DFT-r2SCAN predicts that Pd6CuSn2 (P42/mnm) has a lattice parameter a of 8.190 Å and a cell length c of 4.184 Å.
DD-RSH-CAM predicts that Rb2InBiBr6 (R3) has a theoretical maximum gap around the Fermi energy of 2.471 eV and a theoretical energy gap between occupied and unoccupied states of 2.471 eV.